Calculated properties

Crystal & Symmetry & Method & Wavelength (dip in reflectance) [nm] & Reflectance (dip in reflectance) [%] \\
\hline
Hf2FeZn & P4/mmm & DFT (r2SCAN) & 540 & 44 \\
Sc5Ru4Zn & P4/mmm & DFT (r2SCAN) & 660 & 39 \\
Ta4Ga2CN & P-3m1 & DFT (r2SCAN) & 470 & 49 \\
filled skutterudite YOs4P12 & - & DFT (r2SCAN) & 430 & 40 \\
Y3Ag3Ge2Si & P-62m & DFT (r2SCAN) & 480 & 46 \\
Mg5In2Sn2 & C2/m & DFT (r2SCAN) & 730 & 70 \\
Sc6AsP2S3 & C2/m & DFT (r2SCAN) & 750 & 15 \\
Nb6MoRu5 & Immm & DFT (r2SCAN) & 730 & 56 \\
Ti6RuRh5 & Immm & DFT (r2SCAN) & 580 & 44 \\
LaPtSn2 & Cmcm & DFT (r2SCAN) & 580 & 47 \\
EuPd3 & Pm-3m & DFT (r2SCAN) & 460 & 38 \\
ScTiCu4GaAl & P4/mmm & DFT (r2SCAN) & 520 & 37 \\
CaAu2Ge & Cmcm & DFT (r2SCAN) & 630 & 43 \\
Hf4CuAg & P4/mmm & DFT (r2SCAN) & 580 & 50 \\
Sr3Ag2In4 & C2/m & DFT (r2SCAN) & 410 & 44 \\
PdPtAl2 & P2_1 & DFT (r2SCAN) & 520 & 42 \\
Mg3Ag2Ga2 & Immm & DFT (r2SCAN) & 740 & 71 \\
Sr3AgGa & Cmcm & r2SCAN+rVV10 & 490 & 43 \\
CaLa4Bi5 & Immm & r2SCAN+rVV10 & 560 & 31 \\
cubic lanthanum manganese oxide & - & r2SCAN+U & 500 & 3 \\
BaPt2As2 & P2_1/m & DFT (r2SCAN) & 460 & 31 \\
RbTe2O6 & Fd-3m & DFT (r2SCAN) & 520 & 0.0 \\
Fe2GaSi & Pm-3m & DFT (r2SCAN) & 460 & 40 \\
La3Pd4 & Cmcm & DFT (r2SCAN) & 430 & 40 \\